First-principles data

sulvanite-type Cu3Se4V, Mo_{V} center by r²SCAN with HSE06 band edges (remark: further charges may be stable) -> ZPL for capture of a valence-band hole (initial charge state 0) 1.04 eV, structural relaxation energy after a defect of charge 0 captures a hole 0.05 eV, E_em (radiative h⁺ capture, initial charge 0) 0.99 eV, PL FWHM (300 K, hole capture, initial charge 0) 0.12 eV